| formula | symmetry | observed | functional | formation enthalpy [eV/atom] |
|---|---|---|---|---|
| SiTe$_3$ | Pnma | - | r²SCAN+rVV10 | 0.01 |
| PdHf7Zr8O32 | P1 | - | DFT (r2SCAN) | -3.52 |
| Ag$_2$Zr | I4/mmm | - | DFT (r2SCAN) | -0.04 |
| Li$_5$Ni$_3$O$_{10}$Sn$_2$ | P1 | - | hybrid DFT (HSE06) | -1.74 |
| AlSb$_3$Sr$_3$ | Cmce | - | DFT (LDA) | -0.93 |
| Al35As36P | P-3m1 | - | DFT (r2SCAN) | -0.28 |
| Cd$_2$GdSn | P4/mmm | - | DFT (r2SCAN) | -0.44 |
| rocksalt BiY | Fm$\bar{3}$m | formation enthalpy = -44 kcal/mol (NaCl type) | DFT (r2SCAN) | -1.13 |
| pyrite-type MgSe$_2$ | - | - | hybrid DFT (HSE06) | -0.96 |
| GaNdSb$_2$ | I$\bar{4}$2d | - | r²SCAN+rVV10 | -0.78 |
| Ni5MnO4(BO3)2 | Pmc21 | - | r²SCAN+U | -1.76 |
| Ga$_8$S$_3$Te$_{12}$ | C2/c | - | r²SCAN+rVV10 | -0.45 |